DFT results

Task: estimate the r2SCAN + Boltzmann transport with a constant mean free path result for RhSi in #14 (r2SCAN-relaxed structure, a < b < c) (remark: this method missed its lab check; the bands' parts of the mean Hall coefficient nearly cancel, so unequal scattering could change even its sign).
Answer: ordinary R_H at 295 K (low-field limit, directional average, negative if electron-like) 9.20 ×10⁻¹⁰ m³/C

Task: estimate the LAK + Boltzmann transport with a constant relaxation time result for Y5Ir3 in P63/mcm (r2SCAN structure) (remark: the same calculation in r2SCAN missed its lab check on Hall coefficients for a constant mean free path; the structure isn't fully relaxed; the mean Hall coefficient's sign depends on the scattering that is assumed).
Answer: ordinary Hall effect (OHE) coefficient in a weak a-axis magnetic field at 295 K (negative for electrons) 2.50 ×10⁻¹⁰ m³/C, ordinary part of the weak-field Hall coefficient at 295 K for H//c (R_H < 0 if electron-like) -1.84 ×10⁻¹⁰ m³/C and ordinary R_H at 295 K (low-field limit, directional average, negative if electron-like) 1.05 ×10⁻¹⁰ m³/C

Task: estimate the r2SCAN + Boltzmann transport with electron-phonon scattering result for L12 Ni3Ge in #221 (remark: this method missed its lab check on Hall coefficients for a constant mean free path).
Answer: ordinary low-field Hall coefficient R_H at 295 K (negative for electrons) -10.9 ×10⁻¹⁰ m³/C and Hall mobility limited by electron-phonon scattering at T = 295 K 30 cm²/(V s)

Task: estimate the r2SCAN+SOC + Boltzmann transport with a constant relaxation time result for Ga2Ta3 in #127 (r2SCAN-relaxed structure) (remark: the same calculation in r2SCAN missed its lab check on Hall coefficients for a constant mean free path; so anisotropic that a polycrystal's value can lie far from the mean).
Answer: ordinary Hall effect (OHE) coefficient in a weak a-axis magnetic field at 295 K (negative for electrons) 3.07 ×10⁻¹⁰ m³/C, ordinary part of the weak-field Hall coefficient at 295 K for H//c (R_H < 0 if electron-like) -1.09 ×10⁻¹⁰ m³/C and ordinary R_H at 295 K (low-field limit, directional average, negative if electron-like) 1.68 ×10⁻¹⁰ m³/C

Task: estimate the LAK + Boltzmann transport with a constant relaxation time result for Cu4Pd in #84 (r2SCAN-relaxed structure) (remark: the same calculation in r2SCAN missed its lab check on Hall coefficients for a constant mean free path).
Answer: ordinary Hall effect (OHE) coefficient in a weak a-axis magnetic field at 295 K (negative for electrons) -1.10 ×10⁻¹⁰ m³/C, ordinary part of the weak-field Hall coefficient at 295 K for H//c (R_H < 0 if electron-like) 0.261 ×10⁻¹⁰ m³/C and ordinary R_H at 295 K (low-field limit, directional average, negative if electron-like) -0.644 ×10⁻¹⁰ m³/C

Q: What does PBEsol + Boltzmann transport with a constant mean free path give for Ga2RuLi in #225 (r2SCAN-relaxed structure) (remark: the same calculation in r2SCAN missed its lab check; the mean Hall coefficient's sign depends on the scattering that is assumed)?
A: The ordinary low-field Hall coefficient R_H at 295 K (negative for electrons) is -0.579 ×10⁻¹⁰ m³/C.

Task: estimate the LAK + Boltzmann transport with a constant mean free path result for Rh8Ca3B6 in #69 (r2SCAN-relaxed structure, a < b < c) (remark: the same calculation in r2SCAN missed its lab check).
Answer: ordinary Hall effect (OHE) coefficient in a weak a-axis magnetic field at 295 K (negative for electrons) 8.47 ×10⁻¹⁰ m³/C, weak-field ordinary Hall coefficient at 295 K with the magnetic field along the b axis 0.777 ×10⁻¹⁰ m³/C, ordinary part of the weak-field Hall coefficient at 295 K for H//c (R_H < 0 if electron-like) 1.33 ×10⁻¹⁰ m³/C and ordinary R_H at 295 K (low-field limit, directional average, negative if electron-like) 3.52 ×10⁻¹⁰ m³/C

Q: What does r2SCAN+SOC + Boltzmann transport with a constant mean free path give for Sn3Zr5P in #193 (r2SCAN-relaxed structure) (remark: the same calculation in r2SCAN missed its lab check; a component's sign depends on the scattering that is assumed)?
A: The ordinary Hall effect (OHE) coefficient in a weak a-axis magnetic field at 295 K (negative for electrons) is 9.23 ×10⁻¹⁰ m³/C, the ordinary part of the weak-field Hall coefficient at 295 K for H//c (R_H < 0 if electron-like) is 0.214 ×10⁻¹⁰ m³/C and the ordinary R_H at 295 K (low-field limit, directional average, negative if electron-like) is 6.23 ×10⁻¹⁰ m³/C.

Q: What does HSE06 + Boltzmann transport with a constant relaxation time give for Ni12Lu2As7 in #174 (r2SCAN-relaxed structure) (remark: the same calculation in r2SCAN missed its lab check on Hall coefficients for a constant mean free path; so anisotropic that a polycrystal's value can lie far from the mean)?
A: The ordinary Hall effect (OHE) coefficient in a weak a-axis magnetic field at 295 K (negative for electrons) is 2.97 ×10⁻¹⁰ m³/C, the ordinary part of the weak-field Hall coefficient at 295 K for H//c (R_H < 0 if electron-like) is 0.384 ×10⁻¹⁰ m³/C and the ordinary R_H at 295 K (low-field limit, directional average, negative if electron-like) is 2.11 ×10⁻¹⁰ m³/C.

Task: estimate the PBEsol + Boltzmann transport with a constant mean free path result for Cu2SrAs2 in #139 (r2SCAN-relaxed structure) (remark: the same calculation in r2SCAN missed its lab check).
Answer: ordinary Hall effect (OHE) coefficient in a weak a-axis magnetic field at 295 K (negative for electrons) 2.23 ×10⁻¹⁰ m³/C, ordinary part of the weak-field Hall coefficient at 295 K for H//c (R_H < 0 if electron-like) 1.49 ×10⁻¹⁰ m³/C and ordinary R_H at 295 K (low-field limit, directional average, negative if electron-like) 1.98 ×10⁻¹⁰ m³/C

Task: estimate the r2SCAN + Boltzmann transport with a constant relaxation time result for In3Ni2 in #164 (r2SCAN-relaxed structure) (remark: this method missed its lab check on Hall coefficients for a constant mean free path).
Answer: ordinary Hall effect (OHE) coefficient in a weak a-axis magnetic field at 295 K (negative for electrons) 2.90 ×10⁻¹⁰ m³/C, ordinary part of the weak-field Hall coefficient at 295 K for H//c (R_H < 0 if electron-like) 4.19 ×10⁻¹⁰ m³/C and ordinary R_H at 295 K (low-field limit, directional average, negative if electron-like) 3.33 ×10⁻¹⁰ m³/C

Q: What does HSE06 + Boltzmann transport with a constant mean free path give for Cu3Ba2P4 in #72 (r2SCAN-optimized geometry with lattice parameters c < a < b) (remark: the same calculation in r2SCAN missed its lab check)?
A: The ordinary Hall effect (OHE) coefficient in a weak a-axis magnetic field at 295 K (negative for electrons) is 8.05 ×10⁻¹⁰ m³/C, the weak-field ordinary Hall coefficient at 295 K with the magnetic field along the b axis is 9.90 ×10⁻¹⁰ m³/C, the ordinary part of the weak-field Hall coefficient at 295 K for H//c (R_H < 0 if electron-like) is 11.7 ×10⁻¹⁰ m³/C and the ordinary R_H at 295 K (low-field limit, directional average, negative if electron-like) is 9.88 ×10⁻¹⁰ m³/C.

Q: What does HSE06 + Boltzmann transport with a constant relaxation time give for BeRh in #221 (r2SCAN-relaxed structure) (remark: the same calculation in r2SCAN missed its lab check on Hall coefficients for a constant mean free path)?
A: The ordinary low-field Hall coefficient R_H at 295 K (negative for electrons) is 1.07 ×10⁻¹⁰ m³/C.

Task: estimate the LAK + Boltzmann transport with a constant relaxation time result for Cs in #225 (r2SCAN-relaxed structure) (remark: the same calculation in r2SCAN missed its lab check on Hall coefficients for a constant mean free path).
Answer: ordinary low-field Hall coefficient R_H at 295 K (negative for electrons) -7.38 ×10⁻¹⁰ m³/C

Task: estimate the r2SCAN + Boltzmann transport with a constant relaxation time result for Sn2Au4K in #120 (r2SCAN-relaxed structure) (remark: this method missed its lab check on Hall coefficients for a constant mean free path).
Answer: ordinary Hall effect (OHE) coefficient in a weak a-axis magnetic field at 295 K (negative for electrons) -4.21 ×10⁻¹⁰ m³/C, ordinary part of the weak-field Hall coefficient at 295 K for H//c (R_H < 0 if electron-like) 11.5 ×10⁻¹⁰ m³/C and ordinary R_H at 295 K (low-field limit, directional average, negative if electron-like) 1.02 ×10⁻¹⁰ m³/C

Q: What does r2SCAN + Boltzmann transport with a constant relaxation time give for In2AgNa3 in #227 (r2SCAN-relaxed structure) (remark: this method missed its lab check on Hall coefficients for a constant mean free path; may not be converged)?
A: The ordinary low-field Hall coefficient R_H at 295 K (negative for electrons) is 16.8 ×10⁻¹⁰ m³/C.

Q: What does r2SCAN + Boltzmann transport with a constant mean free path give for MgIn in P4/mmm (r2SCAN structure) (remark: this method missed its lab check; the mean Hall coefficient's sign depends on the scattering that is assumed; the bands' parts of the mean Hall coefficient nearly cancel, so unequal scattering could change even its sign)?
A: The ordinary Hall effect (OHE) coefficient in a weak a-axis magnetic field at 295 K (negative for electrons) is -0.221 ×10⁻¹⁰ m³/C, the ordinary part of the weak-field Hall coefficient at 295 K for H//c (R_H < 0 if electron-like) is 0.103 ×10⁻¹⁰ m³/C and the ordinary R_H at 295 K (low-field limit, directional average, negative if electron-like) is -0.113 ×10⁻¹⁰ m³/C.

Task: estimate the LAK + Boltzmann transport with a constant relaxation time result for Ga2Hf in #141 (r2SCAN-relaxed structure) (remark: the same calculation in r2SCAN missed its lab check on Hall coefficients for a constant mean free path; a component's sign depends on the scattering that is assumed).
Answer: ordinary Hall effect (OHE) coefficient in a weak a-axis magnetic field at 295 K (negative for electrons) 1.31 ×10⁻¹⁰ m³/C, ordinary part of the weak-field Hall coefficient at 295 K for H//c (R_H < 0 if electron-like) -1.29 ×10⁻¹⁰ m³/C and ordinary R_H at 295 K (low-field limit, directional average, negative if electron-like) 0.441 ×10⁻¹⁰ m³/C

Task: estimate the r2SCAN + Boltzmann transport with a constant mean free path result for RuY3 in #62 (r2SCAN-optimized geometry with lattice parameters c < a < b) (remark: this method missed its lab check; the bands' parts of the mean Hall coefficient nearly cancel, so unequal scattering could change even its sign).
Answer: ordinary Hall effect (OHE) coefficient in a weak a-axis magnetic field at 295 K (negative for electrons) -2.73 ×10⁻¹⁰ m³/C, weak-field ordinary Hall coefficient at 295 K with the magnetic field along the b axis -8.79 ×10⁻¹⁰ m³/C, ordinary part of the weak-field Hall coefficient at 295 K for H//c (R_H < 0 if electron-like) 4.43 ×10⁻¹⁰ m³/C and ordinary R_H at 295 K (low-field limit, directional average, negative if electron-like) -2.36 ×10⁻¹⁰ m³/C

Q: What does r2SCAN+SOC + Boltzmann transport with a constant relaxation time give for Sn4RuMg in #140 (r2SCAN-relaxed structure) (remark: the same calculation in r2SCAN missed its lab check on Hall coefficients for a constant mean free path; the mean Hall coefficient's sign depends on the scattering that is assumed; so anisotropic that a polycrystal's value can lie far from the mean)?
A: The ordinary Hall effect (OHE) coefficient in a weak a-axis magnetic field at 295 K (negative for electrons) is 11.7 ×10⁻¹⁰ m³/C, the ordinary part of the weak-field Hall coefficient at 295 K for H//c (R_H < 0 if electron-like) is 13.1 ×10⁻¹⁰ m³/C and the ordinary R_H at 295 K (low-field limit, directional average, negative if electron-like) is 12.2 ×10⁻¹⁰ m³/C.

Task: estimate the r2SCAN + Boltzmann transport with a constant relaxation time result for SnGaCa in #194 (r2SCAN-relaxed structure) (remark: this method missed its lab check on Hall coefficients for a constant mean free path; a component's sign depends on the scattering that is assumed).
Answer: ordinary Hall effect (OHE) coefficient in a weak a-axis magnetic field at 295 K (negative for electrons) -9.40 ×10⁻¹⁰ m³/C, ordinary part of the weak-field Hall coefficient at 295 K for H//c (R_H < 0 if electron-like) 5.17 ×10⁻¹⁰ m³/C and ordinary R_H at 295 K (low-field limit, directional average, negative if electron-like) -4.54 ×10⁻¹⁰ m³/C

Q: What does r2SCAN+SOC + Boltzmann transport with a constant mean free path give for A15 PtMo3 (r2SCAN-relaxed structure) (remark: the same calculation in r2SCAN missed its lab check; the lattice has imaginary phonons at 295 K in one or more functionals)?
A: The ordinary low-field Hall coefficient R_H at 295 K (negative for electrons) is -0.308 ×10⁻¹⁰ m³/C.

Task: estimate the r2SCAN+SOC + Boltzmann transport with a constant relaxation time result for Ga2PdLi in #225 (r2SCAN-relaxed structure) (remark: the same calculation in r2SCAN missed its lab check on Hall coefficients for a constant mean free path).
Answer: ordinary low-field Hall coefficient R_H at 295 K (negative for electrons) 1.32 ×10⁻¹⁰ m³/C

Task: estimate the r2SCAN+SOC + Boltzmann transport with a constant mean free path result for C15 Ir2La (r2SCAN-relaxed structure) (remark: the same calculation in r2SCAN missed its lab check).
Answer: ordinary low-field Hall coefficient R_H at 295 K (negative for electrons) -3.12 ×10⁻¹⁰ m³/C